[HSE06] Mg3Cd2BeSe6 [P3m1]: density = 4.208 g/cm³, mean distance to the nearest neighbour = 2.509 Å, lattice constant a = 4.162 Å, lattice constant c = 20.54 Å, mean distance from the Be site to its 4 nearest neighbours = 2.415 Å